Computed values

When Pt9SnSb2 (space group P2/m) is calculated with r2SCAN, the unscreened Drude plasma frequency ħω_p is 2.67 eV, the lowest principal unscreened plasma frequency is 1.94 eV, the lowest volume plasmon energy E$_{p}$ is 22.06 eV, the opaque-surface solar absorptance α$_{sol}$ is 44 %, the T$_{vis}$ of a 10 nm film is 11 % and the energy width ΔE of the hyperbolic window is 0.00 eV. We ran r2SCAN on CeRhPbH2 (space group P63/mmc) and found that its unscreened Drude plasma frequency ħω_p is 3.21 eV, its lowest principal unscreened plasma frequency is 2.71 eV, its lowest volume plasmon energy E$_{p}$ is 13.11 eV, its opaque-surface solar absorptance α$_{sol}$ is 54 %, its T$_{vis}$ of a 10 nm film is 47 % and its energy width ΔE of the hyperbolic window is 0.00 eV. We ran r2SCAN on the Ca-Y-Rh-Ga compound CaYRhGa (space group Amm2) and found that its unscreened Drude plasma frequency ħω_p is 3.63 eV, its lowest principal unscreened plasma frequency is 3.31 eV, its lowest volume plasmon energy E$_{p}$ is 13.25 eV, its localized surface plasmon resonance quality factor −ε$_{1}$/ε$_{2}$ at 633 nm is 0.40, its opaque-surface solar absorptance α$_{sol}$ is 38 % and its T$_{vis}$ of a 10 nm film is 29 %. When TiCu$_{3}$Te$_{2}$S$_{2}$ (space group Cmm2) is calculated with r2SCAN, the unscreened Drude plasma frequency ħω_p is 2.24 eV, the lowest principal unscreened plasma frequency is 1.09 eV, the lowest volume plasmon energy E$_{p}$ is 17.44 eV, the opaque-surface solar absorptance α$_{sol}$ is 68 %, the T$_{vis}$ of a 10 nm film is 53 % and the energy width ΔE of the hyperbolic window is 0.67 eV. We ran r2SCAN on the Ti-Ir-Pd compound Ti$_{2}$IrPd$_{5}$ (space group Pbam) and found that its unscreened Drude plasma frequency ħω_p is 3.24 eV, its lowest principal unscreened plasma frequency is 2.88 eV, its lowest volume plasmon energy E$_{p}$ is 9.25 eV, its opaque-surface solar absorptance α$_{sol}$ is 38 %, its T$_{vis}$ of a 10 nm film is 9 % and its energy width ΔE of the hyperbolic window is 0.00 eV. When the Sr-Zn-Bi compound SrZn$_{2}$Bi$_{2}$ (space group Fmmm) is calculated with r²SCAN+rVV10, the unscreened Drude plasma frequency ħω_p is 6.02 eV, the lowest principal unscreened plasma frequency is 1.45 eV, the lowest volume plasmon energy E$_{p}$ is 11.79 eV, the opaque-surface solar absorptance α$_{sol}$ is 39 %, the T$_{vis}$ of a 10 nm film is 22 % and the energy width ΔE of the hyperbolic window is 1.13 eV. We ran r2SCAN on scandium gallium antimonide (Sc$_{6}$GaSb$_{2}$) (space group P-62m) and found that its unscreened Drude plasma frequency ħω_p is 1.64 eV, its lowest principal unscreened plasma frequency is 1.27 eV, its lowest volume plasmon energy E$_{p}$ is 14.60 eV, its opaque-surface solar absorptance α$_{sol}$ is 54 %, its T$_{vis}$ of a 10 nm film is 34 % and its energy width ΔE of the hyperbolic window is 0.00 eV. We ran r2SCAN on HfWSi (space group Pnma) and found that its unscreened Drude plasma frequency ħω_p is 3.33 eV, its lowest principal unscreened plasma frequency is 2.83 eV, its lowest volume plasmon energy E$_{p}$ is 21.53 eV, its opaque-surface solar absorptance α$_{sol}$ is 45 %, its T$_{vis}$ of a 10 nm film is 22 % and its energy width ΔE of the hyperbolic window is 0.00 eV. We ran r2SCAN on palladium platinum germanide (Pd$_{6}$Pt$_{2}$Ge) (space group P-1) and found that its unscreened Drude plasma frequency ħω_p is 3.89 eV, its lowest principal unscreened plasma frequency is 3.46 eV, its localized surface plasmon resonance quality factor −ε$_{1}$/ε$_{2}$ at 633 nm is 0.60, its opaque-surface solar absorptance α$_{sol}$ is 29 %, its T$_{vis}$ of a 10 nm film is 22 % and its energy width ΔE of the hyperbolic window is 0.00 eV. When the La-Rh-Ga compound La$_{4}$Rh$_{3}$Ga$_{16}$ (space group P4/mmm) is calculated with r2SCAN, the unscreened Drude plasma frequency ħω_p is 2.72 eV, the lowest principal unscreened plasma frequency is 1.89 eV, the lowest volume plasmon energy E$_{p}$ is 13.86 eV, the localized surface plasmon resonance quality factor −ε$_{1}$/ε$_{2}$ at 633 nm is 0.01, the opaque-surface solar absorptance α$_{sol}$ is 40 % and the T$_{vis}$ of a 10 nm film is 17 %. We ran r2SCAN on the Sr-Pt-Zn compound Sr$_{2}$PtZn$_{2}$ (space group C2/m) and found that its unscreened Drude plasma frequency ħω_p is 3.34 eV, its lowest principal unscreened plasma frequency is 2.80 eV, its lowest volume plasmon energy E$_{p}$ is 9.93 eV, its localized surface plasmon resonance quality factor −ε$_{1}$/ε$_{2}$ at 633 nm is 0.62, its opaque-surface solar absorptance α$_{sol}$ is 38 % and its T$_{vis}$ of a 10 nm film is 43 %. When the Ni-Ir compound Ni$_{8}$Ir (space group I4/mmm) is calculated with r2SCAN, the unscreened Drude plasma frequency ħω_p is 5.68 eV, the lowest principal unscreened plasma frequency is 5.60 eV, the localized surface plasmon resonance quality factor −ε$_{1}$/ε$_{2}$ at 633 nm is 0.60, the opaque-surface solar absorptance α$_{sol}$ is 27 %, the T$_{vis}$ of a 10 nm film is 17 % and the energy width ΔE of the hyperbolic window is 0.00 eV. We ran r2SCAN on the Ta-Pd-Al compound TaPd$_{5}$Al$_{4}$ (space group P4/mmm) and found that its unscreened Drude plasma frequency ħω_p is 6.72 eV, its lowest principal unscreened plasma frequency is 5.83 eV, its lowest volume plasmon energy E$_{p}$ is 17.74 eV, its localized surface plasmon resonance quality factor −ε$_{1}$/ε$_{2}$ at 633 nm is 1.0, its opaque-surface solar absorptance α$_{sol}$ is 31 % and its T$_{vis}$ of a 10 nm film is 53 %. When the Y-Au-Zn compound YAu$_{6}$Zn$_{6}$ (space group P6/mmm) is calculated with r2SCAN, the unscreened Drude plasma frequency ħω_p is 4.83 eV, the lowest principal unscreened plasma frequency is 4.48 eV, the lowest volume plasmon energy E$_{p}$ is 11.49 eV, the localized surface plasmon resonance quality factor −ε$_{1}$/ε$_{2}$ at 633 nm is 0.79, the opaque-surface solar absorptance α$_{sol}$ is 28 % and the T$_{vis}$ of a 10 nm film is 21 %. When NiSbP (space group P21/c) is calculated with r2SCAN, the unscreened Drude plasma frequency ħω_p is 3.40 eV, the lowest principal unscreened plasma frequency is 3.07 eV, the lowest volume plasmon energy E$_{p}$ is 19.01 eV, the opaque-surface solar absorptance α$_{sol}$ is 43 %, the T$_{vis}$ of a 10 nm film is 13 % and the energy width ΔE of the hyperbolic window is 0.00 eV. When cerium rhenium boride (CeReB$_{4}$) (space group Pbam) is calculated with r2SCAN, the unscreened Drude plasma frequency ħω_p is 2.07 eV, the lowest volume plasmon energy E$_{p}$ is 19.50 eV, the opaque-surface solar absorptance α$_{sol}$ is 50 %, the T$_{vis}$ of a 10 nm film is 25 %, the energy width ΔE of the hyperbolic window is 0.00 eV and the interband ε$_{2}$ averaged over 800–2500 nm is 29. When the Nb-W-Mo compound Nb$_{3}$WMo (space group C2/m) is calculated with r2SCAN, the unscreened Drude plasma frequency ħω_p is 6.51 eV, the lowest principal unscreened plasma frequency is 6.18 eV, the lowest volume plasmon energy E$_{p}$ is 10.86 eV, the localized surface plasmon resonance quality factor −ε$_{1}$/ε$_{2}$ at 633 nm is 0.14, the opaque-surface solar absorptance α$_{sol}$ is 33 % and the T$_{vis}$ of a 10 nm film is 17 %. We ran r2SCAN on Cu$_{2}$Ni$_{5}$SiB$_{2}$ (space group P4/mbm) and found that its unscreened Drude plasma frequency ħω_p is 3.59 eV, its lowest principal unscreened plasma frequency is 2.82 eV, its lowest volume plasmon energy E$_{p}$ is 16.31 eV, its localized surface plasmon resonance quality factor −ε$_{1}$/ε$_{2}$ at 633 nm is 0.62, its opaque-surface solar absorptance α$_{sol}$ is 38 % and its T$_{vis}$ of a 10 nm film is 32 %. When the Zr-Be compound Zr$_{2}$Be$_{17}$ (space group R-3m) is calculated with r2SCAN, the unscreened Drude plasma frequency ħω_p is 4.21 eV, the lowest volume plasmon energy E$_{p}$ is 18.85 eV, the opaque-surface solar absorptance α$_{sol}$ is 44 %, the T$_{vis}$ of a 10 nm film is 25 %, the energy width ΔE of the hyperbolic window is 0.00 eV and the interband ε$_{2}$ averaged over 800–2500 nm is 30. We ran r2SCAN on the La-Ru-Zn compound LaRu$_{2}$Zn$_{3}$ (space group P6/mmm) and found that its unscreened Drude plasma frequency ħω_p is 4.05 eV, its lowest principal unscreened plasma frequency is 2.86 eV, its lowest volume plasmon energy E$_{p}$ is 6.19 eV, its localized surface plasmon resonance quality factor −ε$_{1}$/ε$_{2}$ at 633 nm is 0.66, its opaque-surface solar absorptance α$_{sol}$ is 32 % and its T$_{vis}$ of a 10 nm film is 26 %. We ran r2SCAN on Ti2MoGe (space group P4/mmm) and found that its unscreened Drude plasma frequency ħω_p is 3.61 eV, its lowest principal unscreened plasma frequency is 3.44 eV, its lowest volume plasmon energy E$_{p}$ is 16.28 eV, its opaque-surface solar absorptance α$_{sol}$ is 43 %, its T$_{vis}$ of a 10 nm film is 15 % and its energy width ΔE of the hyperbolic window is 0.00 eV. We ran r²SCAN+rVV10 on the Ni-Sn-Bi compound NiSnBi (space group R-3m) and found that its unscreened Drude plasma frequency ħω_p is 5.00 eV, its lowest principal unscreened plasma frequency is 4.46 eV, its lowest volume plasmon energy E$_{p}$ is 15.34 eV, its localized surface plasmon resonance quality factor −ε$_{1}$/ε$_{2}$ at 633 nm is 0.04, its opaque-surface solar absorptance α$_{sol}$ is 38 % and its T$_{vis}$ of a 10 nm film is 21 %. We ran r2SCAN on tantalum niobium vanadium nitride (TaNb$_{2}$VN) (space group P4/mmm) and found that its unscreened Drude plasma frequency ħω_p is 4.82 eV, its lowest principal unscreened plasma frequency is 4.15 eV, its lowest volume plasmon energy E$_{p}$ is 12.84 eV, its opaque-surface solar absorptance α$_{sol}$ is 39 %, its T$_{vis}$ of a 10 nm film is 18 % and its energy width ΔE of the hyperbolic window is 0.00 eV. We ran r2SCAN on RuLaBN (space group P4/nmm) and found that its unscreened Drude plasma frequency ħω_p is 4.70 eV, its lowest principal unscreened plasma frequency is 1.77 eV, its lowest volume plasmon energy E$_{p}$ is 13.01 eV, its opaque-surface solar absorptance α$_{sol}$ is 42 %, its T$_{vis}$ of a 10 nm film is 38 % and its energy width ΔE of the hyperbolic window is 0.79 eV.